DFT results

* Ru(0001) (bare) versus SiOCH, represented by methylated amorphous SiO$_{2}$ with 2.8 Si–CH$_{3}$ and 1.4 OH per nm², initial uptake of bis(ethylcyclopentadienyl)ruthenium after the inhibitor 3-hexyne (100 Pa; a full layer wherever it stays), precursor supplied at 10 Pa: transition-state theory on rev-vdW-DF2//r2SCAN+rVV10 (no better than guessing on published processes) (remark: this method missed its lab check on sticking probabilities; first steps on ideal surfaces, not a film's selectivity; one patch of a glass that a learned potential made; the slab may have a lower form; this approach missed its lab check on selectivity; uptake on Ru(0001) is rough; uptake on SiOCH may be too high) log10(R_Ru(0001)/R_SiOCH) for uptake at 250 °C 0.7, log10(R_Ru(0001)/R_SiOCH) for uptake at 350 °C -0.2